Compound; System; Method; Distance from Ti to P (the 4 nearest P) [Å]; Stretching force constant between Ti and P (the 4 nearest P) [eV/Å²]
GaP; Ti substituting for Ga (TiGa), q = +1; DFT (r2SCAN); 2.39; 8.2